[rev-vdW-DF2] reaction Rh(CH2CHCH2)* → Rh* + CH2CHCH2* on Al/Rh-terminated RhAl(110) precovered with 3.0 Cl per nm², surface cell area 1.01 nm² (remark: this method missed its lab check on clean surfaces' barriers; DFT didn't follow the whole path): reverse activation barrier from the separately adsorbed products = 0.88 eV, transition-state destabilisation relative to the clean surface, both energies referenced to the gas (positive = less stable) = 0.04 eV
[HSE06] β-Ga2O3, hydrogen–sulfur defect pair (H_i–S_O), O site, CN = 3 (Ga), d_avg = 1.91 Å, M = 0 μB (q = +3), 1 μB (q = +2) (remark: a lower electronic state was found; one charge is never the lowest (negative U); the pair isn't bound at some charges; one vibration describes it poorly; the host also self-traps holes; from an extrapolated curve; such barriers missed their lab check, and real ones can be far lower): activation barrier for capture of a hole at charge +2, Marcus model = 0.06 eV
[rev-vdW-DF2] reaction chd* → cyclo[CH2CHCHCHCHCH]* + H* on Ru(0001) precovered with 1.9 chd per nm², 1.59 nm² cell, chd: 1,3-cyclohexadiene (remark: this method missed its lab check on clean surfaces' barriers; any barrier to entering the layer is left out): saddle-point energy with respect to the gaseous reactant = -1.91 eV
[HISS] interstitial H near the interface of amorphous Al2O3 on SnO(001), 0.0 Å into the SnO from interface 1, bonded to 1 O at charge +1, bonded to 1 Sn at charge -1, Fermi level at the VBM of SnO, against H2 molecules (remark: one site in one model; its depth differs with its charge; not checked against measurements): E^f (q = +1) = -1.42 eV
[transition-state theory on RPBE with r2SCAN+rVV10's prefactor] Y/Au(111) (single adatom) (remark: the same calculation in r2SCAN+rVV10 missed its lab check on barriers; the prefactor is assumed, and may be tenfold off): adatom-surface atom exchange rate per path at 25 °C = 3.4e+10 s⁻¹, adatom-surface atom exchange rate per path at 100 °C = 8.2e+10 s⁻¹
[r2SCAN] a-InGaZnO (In:Ga:Zn = 3:2:1), Zn atom (bonded to 4 O; 1.88 Å from the defect) at an O vacancy with one H 6.8 Å away (charge +1; as H on metal; the missing O was bonded to 2 In, 1 Ga and 1 Zn; the metals nearest to the vacant site are Zn at 1.9 Å, In at 1.9 Å, Ga at 2.3 Å, In at 2.5 Å and In at 3.4 Å) (remark: not checked against measurements; a learned potential made the glass; includes a lasting rearrangement of the glass; without the cell's charged background, about 0.2 eV higher per unit of positive charge; with the core hole its sign may differ): Zn 1s BE shift (initial state only) vs. mean Zn BE of the defect-free film = 0.28 eV, initial-state contribution to the Zn 1s binding energy shift, referenced to the same atom with no defect present = 0.29 eV
[r2SCAN+rVV10] tetragonal (P42/nmc) ZrO2 with Ga on 12.5% of the cation sites and compensating vacancies on 3.12% of the O sites, clamped to the polar phase's (111) plane at 0% biaxial strain, in its own lowest orientation, one quasi-random Zr28Ga4O62 cell (remark: the tetragonal cell is distorted, and is tetragonal only on average): density (ρ) = 5.922 g/cm^3, effective polar optical phonon frequency = 265 cm⁻¹
[RPBE on rescaled rev-vdW-DF2 geometries] out-diffusion of oxygen at the (111) face of copper, 5.9 at./nm² of adsorbed O (3 per simulation cell), weakest-bound atom migrating from the deeper (2.15–4.3 Å) to the shallower (≤ 2.15 Å) subsurface region, most stable site in each, others as surface spectators (remark: not checked against measurements; metastable, as a structure with another adatom moved lies lower; a lower minimum on the inner side makes the barrier from there higher; the saddle leads to a state with another adatom moved): overall energy barrier without zero-point correction = 0.30 eV
[optB88-vdW//rev-vdW-DF2] NO overlayer on the Al/Cu-terminated θ-CuAl2(101) surface, surface cell area 1.41 nm² (remark: not checked against measurements; at best metastable in rev-vdW-DF2): adsorption energy per adsorbate averaged over the adlayer, 0.7 per square nanometre, negative if bound = -3.24 eV
[r2SCAN on HSE06 geometries] 4H-SiC, beryllium replacing carbon (BeC), 4H polytype, charge -1, spin 1/2, on the quasi-cubic site of C, about Cs symmetry, nucleus: Si with 3 C at 1.88 to 1.92 Å and 1 Be at 2.02 Å, 2.02 Å from the atom with the most spin, mean of 2 alike (remark: the isotropic part lacks core polarization): ²⁹Si Fermi contact term = -157 MHz, anisotropic ²⁹Si hyperfine constant b (A∥ = a + 2b) = -28.5 MHz
[r2SCAN on HSE06 geometries] Hf1 O4 Zr1 (No. 7), hydrogen–tungsten defect pair (H_i–W_Hf), polar o-phase, layer-ordered Hf/Zr (alternating (001) planes), q = +1, S = 1 state, quasi-C1 symmetry: sum of H atomic spin populations = 0.02 electrons, sum of Hf atomic spin populations = 0.03 electrons, sum of O atomic spin populations = 0.43 electrons, sum of W atomic spin populations = 1.48 electrons, sum of Zr atomic spin populations = 0.06 electrons
[r2SCAN] H at an interstitial site in amorphous In-Si oxide (In:Si = 14:1 at. ratio), realization no. 6 of the 152-atom cell (remark: a learned potential made the glass; not checked against measurements; the RPA puts such levels lower in energy; the trap may ionise in a larger cell): E_CBM − ε(+1/-1), each charge state in its own ground-state site = -1.11 eV
[RPBE//rev-vdW-DF2] CH3C(CH2)O* + O* -> CH3C(CH)O* + OH* on W (110): activation barrier with respect to the separately adsorbed reactants = 1.38 eV
[r2SCAN-D4//ωB97X-D3(BJ)] abstraction reaction MoOCl3 + SiCl3 → MoOCl2 + SiCl4 in the gas phase (remark: the same calculation in ωB97M-V missed its lab check on activation energies): TS enthalpy relative to isolated reactants (triplet surface, T = 298 K) = -41.2 kJ/mol
[PBEsol on rescaled r2SCAN geometries] Al1 Os1 (No. 221), isolated [100] nanowire with a diameter of 0.59 nm, made, periodic Al3Os3 cell of 6 atoms, current parallel to the wire, at 300 K (remark: not checked against measurements; its moments gain little, and may vanish with more k-points): ballistic conductance at -0.2 eV relative to the Fermi level = 5.20 G₀, ballistic conductance at -0.1 eV relative to the Fermi level = 5.55 G₀, ballistic conductance at +0.1 eV relative to the Fermi level = 4.13 G₀, ballistic conductance at +0.2 eV relative to the Fermi level = 2.88 G₀
[PBE0-D3(BJ) on r2SCAN+rVV10 geometries] Si30C10O55H30 model of organosilicate glass (SiCOH) with a methyl-to-silicon ratio of 1:3, reaction Si-O + H2S → Si-SH + H-O of one molecule with one Si-O bond, lowest of all such bonds tested (remark: barely checked against measurements; the glass is a bond-switching model; probably about 0.2 eV too low, to judge by coupled cluster on molecules): transition-state energy relative to the gas-phase molecule and pristine glass = 1.12 eV
[HSE06 ΔSCF] amorphous Al2O3 on an amorphous InGaZn4O7 substrate, O atom (bonded to 2 Al at 1.75 to 1.84 Å and 1 In at 2.23 Å; 1.3 Å into the amorphous Al2O3 from the interface) in a stack (remark: atoms' shifts narrowly missed their lab check; one small model of the interface): ΔE_B(O 1s) referenced to the average line position inside the a-Al2O3 layer = -0.29 eV
[rev-vdW-DF2 with spin-orbit coupling] an antiparallel bilayer of H-WTe2 on PtS2 in AbC AcA stacking, sites lettered from the bottom, anions in capitals, strained to a common lattice (remark: not checked against measurements): E_VBM(K) − E_vac (top side) = -4.647 eV, VBM weight on layer 1 from the bottom = 0.00 %, VBM weight on layer 2 from the bottom = 100 %, conduction band minimum (CBM) relative to the top-side vacuum level, at 0.50 of the way from Γ to M = -4.219 eV, projected weight of the lowest-energy conduction band state on layer 1 from the bottom = 86 %, projected weight of the lowest-energy conduction band state on layer 2 from the bottom = 14 %
[PBE0-D3(BJ)/SMD//B3LYP-D4] Si-Si bond of the silicon cluster model SiH3-SiH3 undergoing oxidation by H2O2 in aqueous solution, 4 extra explicit H2O, [etchant] = 1 M, multistep oxidation pathway (remark: this method missed its lab check): Gibbs free energy of association of the separated reactants into the reactant complex at 25 °C = 28.7 kJ/mol, ΔG of the pre-cleavage intermediate measured from the separated reactants at 25 °C = 90.8 kJ/mol, G_rel of TS2 (Si–O formation + Si–Si scission + O–O scission + H transfer, 25 °C, zero at isolated reactants) = 111.0 kJ/mol, product-complex free energy at 25 °C, referenced to the free reactants = -455.4 kJ/mol
[r2SCAN-D4/SMD//B3LYP-D4] aqueous cleavage of the Al-O bond of Al(OH)2(H2O)-OAl(OH)2(H2O) (a cluster model of Al2O3) by oxalic acid, 3 additional explicit water molecules, 1 M etchant, pathway in which the metal first binds the incoming group (remark: this method missed its lab check; includes the metal's uptake of water; the metal may hold too few waters; forms with a further bridge, which can be much lower, were left out): product-complex free energy at 25 °C, referenced to the free reactants = -98.3 kJ/mol
[r2SCAN] InGaZnO4 (R3m) with Sc on 6.25% of the Zn sites (7.7×10²⁰ cm⁻³), crystal with Ga and Zn in separate layers, periodic array of neutral dopants, at the undoped r2SCAN lattice, no spin-orbit coupling (remark: the same calculation in HSE06 missed its lab check): computed dopant-induced band-gap change ΔE_g between host-derived band edges = 0.078 eV
[r2SCAN+rVV10] Si(100)-(2×1) with coadsorbed NH2 and H (one pair per dimer, all NH2 along one edge of the dimer row), band of the Mo-Cl stretch of Cl bonded to Mo (mixed with the wag of NH2 bonded to Si; motion of the slab's own bonds; 2 modes per cell) at the reacting site after the step N-H* + MoO2Cl2 → N-MoO2Cl* + HCl, cell area 1.2 nm² (remark: the product may have lower forms): minimum harmonic wavenumber among the band's modes = 417 cm⁻¹, highest harmonic frequency in the band = 434 cm⁻¹, ν̃_harm (E ⊥ surface) = 430 cm⁻¹, harmonic IR band position for light polarized parallel to the surface = 424 cm⁻¹
[PBE0-D3(BJ)/SMD//B3LYP-D4] F⁻-induced Si–Si bond scission in the silicon model cluster Si(SiH3)F2–SiH3 in water, 6 additional explicit water molecules, 1 M etchant, associative mechanism (remark: this method missed its lab check): Gibbs free energy of association of the separated reactants into the reactant complex at 25 °C = 19.6 kJ/mol, Gibbs energy of the first transition state relative to the separated reactants (Si-F forms and Si-O forms, 25 °C) = 54.3 kJ/mol, Gibbs energy change from the separated reactants to the first intermediate (adduct) at 25 °C = 18.8 kJ/mol, ΔG(TS2, Si–Si cleavage) vs. separated reactants at 25 °C = 55.5 kJ/mol, Gibbs energy of the 2nd intermediate with respect to the infinitely separated reactants at 25 °C (bond ruptured, new group attached to the centre) = 34.3 kJ/mol, Gibbs free energy change at 25 °C from the isolated reactants to the third transition state (transfer of hydrogen) = 34.0 kJ/mol
[r2SCAN with HSE06 band edges] Al3 As4 In1 (No. 215), fluorine replacing arsenic (FAs), ordered alloy: zero-phonon line for electron capture in charge state +2 = 1.36 eV, Franck–Condon relaxation energy on electron trapping by the +2 charge state = 0.52 eV, mean phonon energy E_ph for capture of an electron by the +2 charge state = 16 meV, lower-bound estimate of the Huang–Rhys parameter S for electron trapping in charge state +2 = 33.1, classical nonradiative multiphonon (NMP) barrier for electron capture in charge state +2 = 0.35 eV, emission FWHM at 300 K for electron capture in charge state +2 = 0.39 eV